First-principles data

Crystal, Space group, System, Functional, Mean NN distance [Å], Geometric slab thickness excluding atomic radii [Å], Shortest interatomic distance [Å]
In2CuAgSe4(100) surface, I-42m, 11.8 Å thick, DFT (r2SCAN), 2.465, 12.47, 2.340
PdCo2Fe3(110) surface, P4/mmm, 7.7 Å thick, DFT (r2SCAN), 2.438, 5.980, 2.369
InPtRh2(100) surface, I4/mmm, 8.0 Å thick, DFT (r2SCAN), 2.705, 6.434, 2.670
Mn2LuGe2(100) surface, I4/mmm, 5.8 Å thick, DFT (PBEsol), 2.476, 4.025, 2.335
MgTi3O6, R-3, "(11-20) surface, 10.3 Å film", hybrid DFT (HSE06), 1.910, 9.684, 1.710
Al4Ni5Zr(110) surface, P4/mmm, 4.1 Å thick, DFT (r2SCAN), 2.446, 2.333, 2.398
MoTiC(11-20) surface, R3m, 9.1 Å thick, DFT (r2SCAN), 2.048, 7.731, 1.999
InZnNiPd(110) surface, F-43m, 6.5 Å thick, DFT (r2SCAN), 2.584, 4.916, 2.487